## Si(100)-(2×1), with one NH2 and one H on each dimer, and every NH2 on the same side of the row, recoil ejection of NH2 from the surface, center-of-mass impulse on NH<sub>2</sub> along the outward normal, with its N atom 0.61 Å below the highest atom and 1 N-Si bond to the substrate, cell area 1.18 nm², T = 0 K
r2SCAN molecular dynamics results
remark: not checked against measurements
outward translational energy of desorbed NH<sub>2</sub> (estimated, 4.814 eV recoil): 0.19 eV
outward translational energy of desorbed NH<sub>2</sub> (estimated, 5.701 eV recoil): 1.24 eV

## amorphous InGaZnO4 of low density (5.24 g/cm³), Zn atom (bonded to 4 O at 1.90 to 2.10 Å), defect-free, quenched sample 6
HSE06 on r2SCAN geometries results
remark: such values missed their lab check; a learned potential made the glass
C_Q (e²qQ/h) of ⁶⁷Zn: 23.6 MHz

## bcc-Mo Σ17(530)[001] STGB (solute: S), interstitial dopant, areal concentration 3.46×10¹⁸ m⁻²
r2SCAN results
remark: the solute changed the boundary's structure
minimum S–Mo separation: 2.34 Å
Bader charge of the S solute: -1.24 e
change in grain boundary normal expansion with respect to the clean boundary: 0.31 Å

## reaction Ir(EtCp)(cod)* + H* → Ir(cod)* + EtCpH* on Si-terminated IrSi(011) (axes b < a < c), EtCpH: 1-ethylcyclopentadiene, cod: 1,5-cyclooctadiene
rev-vdW-DF2 results
remark: this method puts whole depositions too far uphill
ΔE<sub>rxn</sub> (species adsorbed separately): -2.43 eV

## bare C54-TiSi2(001), Mo atom (bonded to 2 O and 2 Cl, and to 2 Si and Ti of the surface) of intact adsorbed MoO2Cl2, coverage 0.64 per nm²
RPBE ΔSCF on r2SCAN+rVV10 geometries results
remark: its lab check passed, but had no case like this; the thin slab distorts; the surface is metastable, as it has a lower form; partly dissociated, with a bond stretched by over 18%; its calibration, in a metal, may not carry over; at best metastable, as a reacted form is lower; less sure for a transition metal in a compound
Mo 3d5/2 binding energy (referenced to the Fermi level, calibrated to one measured line): 228.32 eV

## HfZrO4 in Pc, F on O's site next to a vacancy of Zr, polar orthorhombic phase, Hf and Zr in alternate (001) planes, charge -3, on the O site with 2 Zr at 2.04 to 2.16 Å and 1 Hf at 2.13 Å, atom: F with 1 Hf at 2.11 Å, 1 Zr at 2.19 Å and 2 O at 2.46 to 2.71 Å, part of the defect
HSE06 ΔSCF on r2SCAN geometries results
remark: such values missed their lab check, which had only other elements
F 1s BE shift referenced to the fluorine-on-oxygen defect with charge +1: -1.85 eV

## F-covered Ge(111), reaction H(g) + F* → HF(g) (abstraction by a radical) at a surface Ge atom, 1.25 nm² cell
r2SCAN+rVV10 results
remark: not checked against measurements
energy of reaction between isolated reactants and isolated products: -1.37 eV

## the reaction IrO(hfac)* → Ir(hfac)* + O* on Ir(111), hfac: hexafluoroacetylacetonate
r2SCAN+rVV10//rev-vdW-DF2 results
remark: the same calculation in rev-vdW-DF2 missed its lab check
E<sub>a</sub> from the adsorbed reactant: 1.03 eV